Computed values

compound  space group  functional  remark  magnetization M [μB per atom]  lab value
Sc3SbTe3  Pm-3m  r2SCAN meta-GGA  -  0.00  -
Ba2MnO3  C2/c  r2SCAN meta-GGA  -  0.00  -
Pb$_{2}$EuI$_{6}$  No. 162  r²SCAN+rVV10  the magnetic order is undecided  0.78  -
LaCu$_{2}$Ga$_{5}$  No. 71  r2SCAN meta-GGA  -  0.00  -
L-Mg$_{2}$NF  -  r2SCAN meta-GGA  -  0.00  -
CuZn$_{2}$AlTe$_{4}$  No. 121  HSE06 hybrid DFT  -  0.00  -
Sr$_{3}$Ta$_{4}$O$_{12}$  No. 204  r2SCAN meta-GGA  -  0.00  -
LuBiTe3  R3m  HSE06+D3  -  0.00  -
Sn$_{5}$Se$_{6}$  No. 166  vdW-DF-cx  -  0.00  -
ScCoAl  No. 63  r2SCAN meta-GGA  -  0.00  -
WC-type MoP  -  r2SCAN meta-GGA  -  0.00  -
AsTeSe2  P1  rev-vdW-DF2  -  0.00  -
Ca$_{4}$MnO$_{5}$  No. 87  r2SCAN meta-GGA  -  0.00  -
GdO(NO3)  Aem2  HSE06 hybrid DFT  -  0.00  -
LaPdHg  No. 189  r2SCAN meta-GGA  -  0.00  -
KAg$_{3}$Te$_{2}$  No. 12  r²SCAN+rVV10  -  0.00  -
CaPd$_{4}$P$_{2}$  No. 136  r2SCAN meta-GGA  -  0.00  -
TiSn$_{2}$O$_{6}$  No. 136  HSE06 hybrid DFT  -  0.00  -
Sc5Al2O2  Imma  r2SCAN meta-GGA  -  0.00  -
Gd$_{2}$O$_{3}$  No. 206  r2SCAN meta-GGA  the magnetic order is undecided  0.00  -
FeCo$_{4}$  No. 87  r2SCAN meta-GGA  -  2.10  Fe0.2Co0.8 (alloy): saturation moment per atom = 1.95 μB
AuSbS  No. 29  r²SCAN+D4  -  0.00  -
Li$_{4}$Ni$_{3}$Mn$_{5}$O$_{16}$  No. 10  HSE06 hybrid DFT  -  0.54  -
Ca$_{3}$BiI$_{3}$  No. 221  HSE06 hybrid DFT  -  0.00  -
NaRhBi  No. 62  r²SCAN+rVV10  -  0.00  -
Sc2GaSi  P21/m  r2SCAN meta-GGA  -  0.00  -
Cd4TeSe2S  I-42m  r²SCAN+rVV10  -  0.00  -
HfPt8  I4/mmm  r²SCAN+rVV10  -  0.00  -
Li$_{3}$YIn$_{4}$  No. 166  r²SCAN+rVV10  -  0.00  -
Li$_{2}$BaMg$_{2}$Si$_{2}$  No. 166  rev-vdW-DF2  -  0.00  -
NiMnTiO$_{4}$  No. 95  r²SCAN+U  -  0.43  -
Zn2GeSiP4  I-4  r²SCAN+rVV10  -  0.00  -